First-principles data

Task: estimate the HISS result for Se_S (4-fold site) in S3TiV [P21/m, monoclinic] (1 in 18) (remark: doubtful: the cells may be in different spin or electronic states, so their differences needn't come from the stated change).
Answer: D(E) averaged from about 0.4 eV below to about 0.4 eV above EF 0.368 states/eV per atom

Task: estimate the HSEsol result for a (001)-oriented surface of AuSn [Pnma, orthorhombic] (5.6 Å film) (remark: doubtful).
Answer: vacuum work function 4.43 eV

Q: What does DFT-LDA give for a (110)-oriented surface of B1 PuTe (4.3 Å film) (remark: doubtful: it includes the strain energy of another functional's geometry)?
A: The E_surf is 0.98 J/m2.

Task: estimate the BEEF-vdW result for a (11-20)-oriented surface of AsCNbZr [P-3m1, trigonal] (5.0 Å film) (remark: doubtful: it includes the strain energy of another functional's geometry).
Answer: E_surf 2.17 J/m2

Q: What does r2SCAN meta-GGA give for Ge substituting for In in Ti2Ir2Co2ZnIn [P-4m2] (1 in 4)?
A: The D(E) averaged from about 0.4 eV below to about 0.4 eV above EF is 0.380 states/eV per atom, the spin polarization near the Fermi level is 41.31 %, the cell spin magnetic moment is 5.745 μ_B and the maximum local spin moment is 1.280 μ_B.

Q: What does vdW-DF2 give for Hf substituting for Zr in Zr2Pd9Ga [P4/mmm] (1 in 4)?
A: The substitution energy is -0.11 eV.

Task: estimate the HSE06 hybrid DFT result for a (010)-oriented surface of AgBa2In2 [C2/m, monoclinic] (7.8 Å film).
Answer: calculated energy gap 0.00 eV

Q: What does DFT (PBEsol) give for N6Ta3TiW2 [P3m1, trigonal]?
A: The D(E) averaged from about 0.4 eV below to about 0.4 eV above EF is 0.363 states/eV per atom, the spin polarization near the Fermi level is -2.88 % and the maximum local spin moment is 0.081 μ_B.

Task: estimate the r2SCAN50 result for V_Sc (q = 0) (site 2 of 3) in AlN6Sc5 [Cmmm, orthorhombic] (24-atom cell).
Answer: calculated energy separation between the highest filled and lowest empty states 0.000 eV, cell spin magnetic moment 1 μ_B and maximum local spin moment 0.556 μ_B

Q: What does DFT (PBEsol) give for PdPt2Ta3 [P4/mmm, tetragonal]?
A: The bulk modulus K is 257 GPa.

Q: What does SevenNet-l3i5 (machine-learned potential) give for Cs3KSc2In2O8 [C2/m]?
A: The bulk modulus K is 84 GPa.

Task: estimate the DFT-LDA result for LuNaO2 [R-3m, rhombohedral].
Answer: calculated Eg (direct) 3.598 eV

Task: estimate the HSE06 hybrid DFT result for Si substituting for Mg in zinc-blende MgSe [F-43m] (12.5% Si).
Answer: calculated largest energy gap near the Fermi level 1.335 eV and calculated energy separation between the highest filled and lowest empty states 1.335 eV
When undoped MgSe (zinc blende, F-43m) is measured, the band gap is 4.05 eV (300 K).

Q: What does HISS give for a (010)-oriented surface of BaCF [C2/m, monoclinic] (4.3 Å film)?
A: The ionization energy is 5.67 eV.

Task: estimate the PET-OMat-S (machine-learned potential) result for As4Fe4P3Sb [Cm, monoclinic].
Answer: vt (polycrystal) 3.822 km/s and Debye temperature from elastic constants 511.9 K

Task: estimate the DFT (PBEsol) result for V_Mg (q = 0) in Al3MgSr [I-4m2, tetragonal] (45-atom cell).
Answer: D(E) averaged from about 0.4 eV below to about 0.4 eV above EF 0.343 states/eV per atom